First-principles data

With DFT-LDA, we obtain for NbAu2Ga (Cmmm) a density of states within about 0.4 eV of the Fermi energy of 0.554 states/eV per atom.
Calculations on rock-salt BaO (under an applied pressure of 8 GPa) with HSEsol yield a computed VBM–CBM gap of 2.88 eV. Experiment gives BaO (rocksalt, Fm-3m) at ambient pressure a band gap of 4.0 eV.
With MS0, we obtain for Ca3PN3 (P4/mmm) a cell volume per atom of 15.5 A^3/atom.
Calculations on Sc4Ga2N (I4/mmm) with PET-MAD-S 1.6 (machine-learned potential) yield a cell volume per atom of 18.9 A^3/atom.
Calculations on BaRhIrSi2 (I-4m2) with r²SCAN yield a basal-plane resistivity due to electron-phonon scattering at 300 K of 24.57 μΩ-cm, a phonon-limited resistivity along the c axis at 300 K of 10.76 μΩ-cm, a λ_ep of 0.154 and an electron mean free path λ (300 K) of 17.88 nm.
Calculations on HfZrS3Te (P3m1) with optB88-vdW yield a B_0 of 37 GPa.
With MACE-MPA-0 (machine-learned potential), we obtain for SrMgSbH (P3m1) a Hill-averaged shear modulus G_H of 20.18 GPa, a VRH Young's modulus of 48.78 GPa, a C11 of 84.67 GPa, a C12 of 39.36 GPa, a C13 of 16.96 GPa and a C33 of 18.68 GPa.
Calculations on Ba2LaTaO6 (R-3) with HSE yield a formation energy of -3.19 eV/atom.
Calculations on Sc8S5O7 (C2) with HSE yield a computed VBM–CBM gap of 2.78 eV.
Calculations on CaMnCr4Se8 (F-43m) (uniaxially strained by +0.5% along [111]) with HSE yield a softest optical mode frequency at q = 0 (negative if unstable) of 83.20 cm^-1.
Calculations on SNF (P-421c) (under an applied pressure of 4 GPa) with rVV10 (remark: without LO-TO splitting) yield a highest phonon wavenumber at q = 0 (without LO–TO splitting) of 1104 cm^-1.
With BLYP, we obtain for Al3NPAs (Imm2) a CBM effective mass of 0.14 mₑ.
Calculations on Rb2ZrCl2I4 (C2/m) with PET-OMat-S (machine-learned potential) yield a cell volume per atom of 41.7 A^3/atom.
Calculations on In4Se3S (R3m) (at 0.5 GPa) with r²SCAN+D3(BJ) (remark: without LO-TO splitting) yield a highest phonon wavenumber at q = 0 (without LO–TO splitting) of 270 cm^-1.
With HSE, we obtain for KSnS3 (P-1) (-3% biaxial strain in the (001) plane) a computed VBM–CBM gap of 2.38 eV.
With GGA-PBEsol, we obtain for Ag2HgGeTe4 (I-42m) ((100) biaxial strain, ε = +1%) (remark: without LO-TO splitting) a highest phonon wavenumber at q = 0 (without LO–TO splitting) of 214 cm^-1.
Calculations on Au2HgSiS3Te (Cm) with HSE yield a computed VBM–CBM gap of 1.05 eV.
With r²SCAN, we obtain for Ba2SrH3O3Br3 (R3) (uniaxially strained by +1% along [11-20]) a cell volume per atom of 21.3 A^3/atom.
Calculations on Mg2RuPtCu4 (I4/mmm) with GGA-PBEsol yield a softest optical mode frequency at q = 0 (negative if unstable) of 46.49 cm^-1.
With HSEsol, we obtain for HgZn3S2Te2 (P3m1) a computed minimum direct band gap of 0.185 eV.
With HSE, we obtain for MgZrRu4 (F-43m) ((001) biaxial strain, ε = +2%) a computed VBM–CBM gap of 0.00 eV.
With PET-OMAD-S (machine-learned potential), we obtain for SnSi5 (I-4m2) a B_0 of 76 GPa.
With HSE, we obtain for Mg2Pd2Al (C2/m) a computed VBM–CBM gap of 0.00 eV.
Calculations on ZrPt2Se4Te2 (P-3m1) with rVV10 yield a C33 of 44.73 GPa, a C44 of 18.28 GPa and a Hill-averaged Poisson ratio of 0.262.
With DFT-LDA, we obtain for CuInSiTe3Se (P1) a direction-averaged hole mass m_h (harmonic mean) of 0.203 mₑ.
Calculations on 15R-SiC ((11-20) biaxial strain, ε = +1.6%) with non-SCC DFTB (tight binding) (remark: without LO-TO splitting) yield a highest phonon wavenumber at q = 0 (without LO–TO splitting) of 726 cm^-1. When unstrained SiC (15R, R3m) is measured, the highest zone-centre phonon is 965 cm⁻¹ (Raman).
Calculations on Ir2CoAl3 (P4/mmm) with r²SCAN yield a density of states within about 0.2 eV of the Fermi energy of 0.181 states/eV per atom, a spin polarization P close to the Fermi level of 36.31 % and a largest local spin magnetic moment μ_spin of 0.706 μB.
With r²SCAN, we obtain for LaRhGa (C2/m) (on the lattice of LaCuGa) a density of states within about 0.2 eV of the Fermi energy of 0.711 states/eV per atom, a Drude ħω_p (rms average over x, y and z) of 3.329 eV and a direction-averaged ρλ of 17.47 10⁻¹⁶ Ω m².
With HSE12, we obtain for Co6Zn3Si2Ge (Cmmm) ((001) biaxial strain, ε = +1%) a computed VBM–CBM gap of 0.00 eV.
Calculations on KLaF4 (P4/mmm) with HSE (remark: doubtful: it includes the strain energy of another functional's geometry) yield a formation energy of -3.90 eV/atom.
With HSE, we obtain for CdCuAg4 (C2/m) (remark: without LO-TO splitting) a highest phonon wavenumber at q = 0 (without LO–TO splitting) of 165 cm^-1.
With HSE, we obtain for GeSe2 (I41/amd) a density of states within about 0.2 eV of the Fermi energy of 0.254 states/eV per atom.